DFT results

SnAg$_4$Y$_3$S$_8$ in R$\bar{3}$m, no. 166; r²SCAN; mean Bader charge (Ag) 0.50 e; mean Bader charge (Y) 2.03 e; mean Bader charge (Sn) 1.32 e; mean Bader charge (S) -1.17 e
AlInYLa in P4mm, no. 99; r²SCAN; mean Bader charge (La) 1.11 e; mean Bader charge (Y) 1.41 e; mean Bader charge (In) -1.24 e; mean Bader charge (Al) -1.28 e
Ba3Pb2BiO9 in P-1; r²SCAN; mean Bader charge (Ba) 1.60 e; mean Bader charge (Pb) 2.03 e; mean Bader charge (Bi) 2.38 e; mean Bader charge (O) -1.25 e
In8Bi in I4/mmm; r²SCAN; mean Bader charge (In) 0.03 e; mean Bader charge (Bi) -0.24 e
Rh$_4$La$_3$SrO$_{12}$ in Pm, no. 6; r²SCAN; mean Bader charge (Sr) 1.62 e; mean Bader charge (La) 2.16 e; mean Bader charge (Rh) 1.39 e; mean Bader charge (O) -1.14 e
PtScP in P$\bar{6}$2m, no. 189; r²SCAN; mean Bader charge (Sc) 1.65 e; mean Bader charge (Pt) -0.83 e; mean Bader charge (P) -0.82 e
AlAg$_2$Ca$_3$ in P4/mmm, no. 123; r²SCAN; mean Bader charge (Ca) 1.32 e; mean Bader charge (Ag) -1.30 e; mean Bader charge (Al) -1.35 e
SnFeNiO4 in Imma; r²SCAN+U; mean Bader charge (Ni) 1.31 e; mean Bader charge (Fe) 1.43 e; mean Bader charge (Sn) 2.52 e; mean Bader charge (O) -1.31 e
BiPdSr in P6$_3$/mmc, no. 194; r²SCAN+rVV10; mean Bader charge (Sr) 1.43 e; mean Bader charge (Pd) -0.80 e; mean Bader charge (Bi) -0.63 e
CrPO$_4$ in Pnma, no. 62; r²SCAN+U; mean Bader charge (Cr) 1.98 e; mean Bader charge (P) 3.89 e; mean Bader charge (O) -1.47 e
V$_2$Rb$_3$Br$_9$ in P6$_3$/mmc, no. 194; r²SCAN+U+rVV10; mean Bader charge (Rb) 0.87 e; mean Bader charge (V) 1.62 e; mean Bader charge (Br) -0.65 e
C18H24N6NiS4 in C2; r²SCAN+rVV10; mean Bader charge (N) -0.98 e; mean Bader charge (H) 0.08 e; mean Bader charge (Ni) 0.77 e; mean Bader charge (C) 0.16 e; mean Bader charge (S) 0.07 e